Ca2WO5 (C2/c)
functional: r2SCAN
electron band mass: 1.09 mₑ

LuTaN2O (Ima2, No. 46)
functional: WC
electron band mass: 0.49 mₑ